Computed values

B–O bond breaking by OH⁻(aq) in the B(OH)2-OSi(OH)3 cluster model of borosilicate glass, plus 4 explicit H2O, etchant conc. 1 M, proceeding associatively | r²SCAN-D4/SMD//B3LYP-D4 (remark: this method missed its lab check) | Gibbs energy barrier at 25 °C (largest rise from the reactants or any minimum reached first): 38.6 kJ/mol | log10 of the Eyring rate per bond in s⁻¹ (25 °C, 1 mol/L of etchant): 6.0
CpH adsorbed on Al/Cu-terminated η2-CuAl(001) (axes b < c < a) | detailed balance with unit sticking on rev-vdW-DF2 (remark: this method missed its lab check on binding energies) | log10 of the desorption rate constant in s⁻¹ (200 °C): 1.1 | log10 of the desorption rate constant in s⁻¹ (300 °C): 4.0 | log10 of the desorption rate constant in s⁻¹ (400 °C): 6.1
a-InGaZnO (In:Ga:Zn = 2:1:3), O atom (bonded to 1 In and 3 Zn; 3.39 Å from the defect) at an O vacancy (charge +2; the missing O was bonded to 2 In and 2 Zn; nearest metals In at 2.4 Å, In at 2.4 Å, Zn at 2.6 Å, Zn at 3.4 Å and Zn at 3.5 Å) | r2SCAN (remark: not checked against measurements; a learned potential made the glass; without the cell's charged background, about 0.2 eV higher per unit of positive charge; with the core hole its sign may differ) | initial-state O 1s binding-energy shift (relative to its element's mean in the defect-free film): 0.40 eV | initial-state O 1s binding-energy shift (relative to the same atom without the defect): 0.25 eV
non-crystalline In-Ga oxide of metal composition In:Ga = 1:2, Ga atom (bonded to 4 O and 1 H; to 5 O without the defect; 2.00 Å from the defect) at an O vacancy holding one H (charge -1; as H on metal; the missing O was bonded to 3 Ga; nearest metals Ga at 1.6 Å, Ga at 2.1 Å, Ga at 2.9 Å, In at 3.1 Å and In at 3.4 Å) | LAK on r²SCAN geometries (remark: such values missed their lab check; a learned potential made the glass; metals trap two of the electrons, and in HSE06 such forms are almost never as stable as charge +1; includes a lasting rearrangement of the glass) | quadrupole coupling C_Q of ⁷¹Ga: -14.2 MHz
reaction Ir(acac)3(g) + 5/4 CH3OH(g) → Ir(s) + 4 CH3CHO(g) + 5/2 C2H4(g) + 13/4 CO(g), acac: acetylacetonate | ωB97M(2) with measured sublimation enthalpies (remark: the same calculation in ωB97M-V missed its lab check) | reaction enthalpy at 298 K: 5.04 eV
reaction RhCl* → Rh* + Cl* on Si-terminated MnP-type RhSi(011) (axes b < a < c) precovered with 7.6 Cl per nm², supercell area of 1.58 nm² | rev-vdW-DF2 (remark: this method missed its lab check on clean surfaces' barriers; the surface itself rearranges; the layer rearranges into a higher form than its reference, and a lower one may exist; the barrier may be too high, as the path starts above the reactants' lowest state; no saddle, and the path may rise further) | energy of the proposed path's top above the adsorbed reactant: 2.59 eV
Mg3CdTe4 in P-43m, Si on Cd's site, an ordered alloy | HSE06 (remark: spin-orbit coupling matters here, and is left out; the host's gap may be too narrow) | transition level above valence band (+2/+1): 1.20 eV | transition level below conduction band (+2/+1): 1.56 eV | transition level above valence band (+1/0): 1.44 eV | transition level below conduction band (+1/0): 1.31 eV
CH2OH* on PF3-precovered Ru(0001), 2.9 PF3 nm⁻², supercell area of 1.02 nm² | rev-vdW-DF2 | shortest bond from adsorbate C to surface Ru: 2.14 Å | shortest bond from adsorbate H to surface Ru: 1.98 Å | shortest bond from adsorbate O to surface Ru: 2.24 Å | longest C-H bond length within the adsorbate: 1.15 Å | C-O bond length within the adsorbate: 1.47 Å | O-H bond length within the adsorbate: 0.98 Å
single In_N substitution in the top atomic plane of the N-terminated (10-11) surface of ε-TaN, relaxed In position: off-site | rev-vdW-DF2 (remark: this method missed its lab check on pure metals; metastable, as the impurity lies lower away from the site) | substitution energy (In taken from gaseous InH3 minus 3/2 H2, N returned to gaseous NH3 minus 3/2 H2): -0.30 eV
HfO2 in Pca21, Lu on Hf's site, charge +1, spin 1, about C1 symmetry, nucleus: Hf with 7 O at 2.05 to 2.21 Å, 2.16 Å from the atom with the most spin | r²SCAN on HSE06 geometries (remark: a lower, rearranged state exists; the electron may be partly the host's own) | net spin on the atom (in its Voronoi cell): -0.016 electrons
single Ag impurity in phosphosilicate glass at 1 P : 8 Si, charge 0 e, most stable site in each amorphous cell, cell-averaged | DD-PBE0 on r²SCAN geometries (remark: not checked against measurements; the glass is a bond-switching model) | solution energy (against a free Ag atom): 0.20 eV
Ru2Al3 in I4/mmm, suspended (001)-oriented film, 2.14 nm in thickness,, 15 atomic planes, Al termination top and bottom, bulk-truncated d12(Al–Ru) = 1.26 Å, 300 K, I ∥ [010] | r2SCAN (remark: not checked against measurements) | ballistic conductance per width (Fermi level shifted by -0.2 eV): 15.0 G₀/nm | ballistic conductance per width (Fermi level shifted by -0.1 eV): 14.1 G₀/nm | ballistic conductance per width (Fermi level shifted by +0.1 eV): 12.7 G₀/nm | ballistic conductance per width (Fermi level shifted by +0.2 eV): 12.0 G₀/nm
anatase TiO2 (I41/amd) doped with Si on 6.25% of the Ti sites (1.8×10²¹ cm⁻³), periodically repeated neutral dopants, lattice constants fixed at the undoped r2SCAN values, no SOC | HSE06 on r²SCAN geometries (remark: not checked against measurements) | shift on doping of the lowest level into which the valence band edge splits: -0.040 eV | spectral weight of the lowest level into which the valence band edge splits: 52 % | shift on doping of the second-lowest level into which the valence band edge splits: 0.208 eV | spectral weight of the second-lowest level into which the valence band edge splits: 42 %
beta-Ga2O3 in C2/m, vacancy–Al defect pair (V_O–Al_Ga), 3 Ga around the O site (mean 1.91 Å) and 6 O around the Ga site (mean 2.00 Å), M = 1 μ_B for charge +1, 0 μ_B for charge 0, charge 0 in its metastable form | HISS (remark: one charge is never the lowest (negative U); the pair isn't bound at some charges; one vibration describes it poorly; such values missed their lab check) | Huang Rhys factor (charge +1, from the geometry of charge 0): 72 | effective phonon energy (charge +1, along the +1/0 configuration coordinate): 28 meV | Huang Rhys factor (charge 0, from the geometry of charge +1): 55 | effective phonon energy (charge 0, along the +1/0 configuration coordinate): 24 meV
non-crystalline In-Zn oxide of metal composition In:Zn = 5:1, In atom (bonded to 5 O; to 6 O without the defect; 2.28 Å from the defect) at an O vacancy (charge 0; the missing O was bonded to 4 In; nearest metals In at 1.9 Å, In at 1.9 Å, In at 2.3 Å, In at 2.4 Å and In at 3.8 Å) | HSE06 on r²SCAN geometries (remark: such values missed their lab check, which had only other elements; a learned potential made the glass; it may ionize in a larger cell) | quadrupole coupling C_Q of ¹¹⁵In: 285 MHz
bare (001) surface of the monoclinic polymorph of ZrO2, ordered monolayer of the thiol C4H10S (R-SH → RS* + H*, R = butyl, H* on a surface anion) | optB88-vdW on rev-vdW-DF2 geometries (remark: not checked against measurements; the surface may rebuild to a lower form; a small difference, which magnifies errors) | reaction energy per added molecule (on going from 2.48 to 3.73 per nm², negative if favourable): -1.5 eV